Computed values

H at the coincidence interface of Ru(0001) with two sheets of graphene, one solute atom per 0.82 nm², matched at 13:16 surface cells, rotated by 13.9°, graphene strained by -1% and -1% | r2SCAN+rVV10 (remark: the same calculation in r2SCAN missed its lab check; an idealized interface, with no sites tried inside the graphene) | Rice-Wang embrittlement energy per solute atom, signed negative for embrittlers and positive for cohesion enhancers, solute ending up on the Ru fracture surface -0.48 eV | change in work of separation per unit area (solute on the Ru fracture surface) -0.09 J/m2
amorphous InGaZnO4, Ga atom (bonded to 4 O; 2.58 Å from the defect) at interstitial H (charge +1; as a hydroxyl; nearest metals In at 2.3 Å, Ga at 2.4 Å, In at 2.5 Å, Ga at 2.6 Å and Ga at 2.9 Å) | r²SCAN (remark: not checked against measurements; a learned potential made the glass; without the cell's charged background, about 0.2 eV higher per unit of positive charge; with the core hole its sign may differ) | initial-state Ga 1s binding energy relative to the average for gallium in the defect-free film 0.26 eV | initial-state Ga 1s core-level shift (CLS) from the same atom's binding energy in the pristine structure 0.18 eV